## monoclinic C$_{13}$H$_{18}$N$_2$O in P2$_1$
r2SCAN+rVV10 results
energy above the hull (EAH): 133 meV atom⁻¹
cohesion energy: 4.69 eV atom⁻¹
calculated density: 1.25 g/cm³

## La6ON5 in C2/m
r2SCAN results
bulk modulus: 132 GPa

## Hf4NiZn in P4/mcc
r2SCAN results
average volume of hafnium atoms by Bader partitioning: 18.6 Å^3
average volume of nickel atoms by Bader partitioning: 17.8 Å^3
average volume of zinc atoms by Bader partitioning: 19.2 Å^3

## EuSn3I8 in R-3m
r2SCAN+rVV10 results
magnetization: 0.16 T

## MoSe2 in P-6m2
r2SCAN+rVV10 results
calculated density: 6.61 g/cm³
expt.: MoSe2 (2H, P63/mmc): density = 6.9 g/cm³

## tetragonal Ca$_5$Cu$_2$Ga in I4/mcm
r2SCAN results
modulus of rigidity (G): 16.5 GPa
E: 42.6 GPa
lateral contraction ratio ν: 0.29
calculated density: 3.01 g/cm³
bulk modulus B: 33.9 GPa
universal elastic anisotropy index: 0.27

## monoclinic FeNi$_6$Al$_3$ in P2$_1$/m
r2SCAN results
Fermi-level density of states: 0.59 per eV per atom

## hexagonal TiNiIr in P6$_3$/mmc
r2SCAN results
E$_{form}$: -0.7 eV atom⁻¹

## tetragonal La$_2$MnIr$_4$Ga$_3$ in P-4m2
r2SCAN results
worst-axis ρ$_{0λ}$: 33.9 ×10⁻¹⁶ Ω m²

## monoclinic C$_{17}$H$_{14}$N$_4$S in P2$_1$
r2SCAN+rVV10 results
m$_h$* along b: 1.1 m₀
m$_h$* (∥ a): 1.8 m₀

## Pt3Cu4Au in I4/mmm
r2SCAN results
bulk modulus: 200 GPa

## ScCo4Pd in F-43m
r2SCAN results
bulk modulus: 167 GPa